First-principles data

Formula & Symmetry & System & Method & Remark & ΔE_sub [eV] \\
\hline
BeNa2GeSe4 & I-4 & bismuth substitutional on germanium (Bi_{Ge}), substitution level 1/4 & SevenNet-0 (machine-learned potential) & - & 0.7 \\
Fe2MgO4 & P2/m & tin substitutional on iron (Sn_{Fe}), substitution level 1/8 & PBEsol & - & 0.6 \\
LaFI2 & - & yttrium substitutional on lanthanum (Y_{La}) in a sheet, substitution level 1/9 & PBEsol & - & 0.6 \\
orthorhombic Cu2GeSe3 & - & cadmium substitutional on germanium (Cd_{Ge}), substitution level 1/5 & PBEsol & doubtful: it relaxed to a cell whose proportions differ from the given one's by over 8% & -0.3 \\
AlPt5 & Cmmm & nickel substitutional on platinum (Ni_{Pt}) (site 1 of 3), substitution level 1/30 & PET-OMat-S (machine-learned potential) & - & -0.1 \\
rock-salt TiC & - & lanthanum substitutional on titanium (La_{Ti}), substitution level 1/16 & SOGGA11 & - & 5.7 \\
ZnCd5S5Te & P3m1 & silver substitutional on cadmium (Ag_{Cd}) (site 3 of 5), substitution level 1/20 & BEEF-vdW & doubtful: it includes the strain energy of another functional's geometry & 1.5 \\
CuBaSeF & P4/nmm & sulfur substitutional on fluorine (S_{F}), substitution level 1/8 & PBEsol & - & 5.1 \\
Zr5Te4 & I4/m & manganese substitutional on zirconium (Mn_{Zr}) (12-fold site), substitution level 1/15 & r2SCAN & - & 1.1 \\
Si6C5Ge & C222 & boron substitutional on carbon (B_{C}) (site 3 of 3), substitution level 1/20 & HSE06 & doubtful: it includes the strain energy of another functional's geometry & 1.0 \\
CrMo2W & F-43m & copper substitutional on chromium (Cu_{Cr}), substitution level 1/8 & r2SCAN & doubtful & 1.1 \\
InPtZr & F-43m & nickel substitutional on platinum (Ni_{Pt}), substitution level 1/8 & HSE06 & - & 1.5 \\
cubic perovskite EuCsF3 & - & lanthanum substitutional on europium (La_{Eu}), substitution level 1/8 & PBEsol & - & 1.0 \\
Sc6SiS5 & C2/m & germanium substitutional on silicon (Ge_{Si}), substitution level 1/4 & PBEsol & - & -0.2 \\
D022 TaAl3 & I4/mmm & Fe substituting for Al (site 1 of 2), 1 in 27 & SevenNet-l3i5 (machine-learned potential) & - & 1.0 \\
CsHf2Br9 & P2/c & Te substituting for Br (site 2 of 5), 1 in 36 & PBEsol & - & 2.8 \\
Ti2MgO4 & R3m & selenium substitutional on oxygen (Se_{O}) (site 4 of 4), substitution level 1/16 & PBEsol & - & 5.0 \\
HfTiV2Ge2 & I4mm & Nb substituting for V, 1 in 10 & r2SCAN & - & 0.1 \\
Sn4Ag11Ni & Pmm2 & indium substitutional on tin (In_{Sn}) (site 1 of 4), substitution level 1/8 & HSE06 & doubtful: it includes the strain energy of another functional's geometry & -0.2 \\
MnCo2Al & Fm-3m & Au substituting for Co, 1 in 16 & r2SCAN & - & -0.1 \\
Ru3Nb2Ca & P4/mmm & gold substitutional on ruthenium (Au_{Ru}) (14-fold site), substitution level 1/12 & AM05 & doubtful: it includes the strain energy of another functional's geometry & 1.0 \\
Zn4Hg2S5Se & P3m1 & gallium substitutional on mercury (Ga_{Hg}) (site 1 of 2), substitution level 1/6 & HSE06 & doubtful & -0.1 \\
PdCa4O6 & R-3c & potassium substitutional on calcium (K_{Ca}) (6-fold site), substitution level 1/16 & PBEsol & - & 5.0 \\
Au8Ni4Ca & C2/m & copper substitutional on gold (Cu_{Au}) (14-fold site), substitution level 1/16 & r2SCAN & - & 0.3 \\
SnPSe3 & P21/c & sulfur substitutional on selenium (S_{Se}) (site 2 of 3), substitution level 1/24 & optB88-vdW & doubtful: it includes the strain energy of another functional's geometry & -0.4 \\
Bi2Sb2S3 & R-3m & Pb substituting for Sb, 1 in 8 & HSE06+D3(BJ) & - & 0.8 \\
Y4Rh3Au & P4/mmm & Lu substituting for Y (13-fold site), 1 in 16 & SevenNet-l3i5 (machine-learned potential) & - & -0.2 \\
Sn2Te3 & R-3m & selenium substitutional on tellurium (Se_{Te}) (3-fold site), substitution level 1/21 & MS-B86bl & doubtful: it includes the strain energy of another functional's geometry & -0.1 \\
CaSO4 & I41/a & Ag substituting for Ca, 1 in 8 & r2SCAN & - & 8.6 \\
Mo2SrSi2C & P4/mmm & phosphorus substitutional on carbon (P_{C}), substitution level 1/4 & HSE06 & - & 0.1 \\
Al5Ag & P-3m1 & lead substitutional on aluminum (Pb_{Al}) (site 1 of 3), substitution level 1/20 & PBEsol & - & 1.5 \\
AlIn2Mg9 & P4/mmm & calcium substitutional on magnesium (Ca_{Mg}) (site 1 of 4), substitution level 1/36 & HSE06 & - & 0.0 \\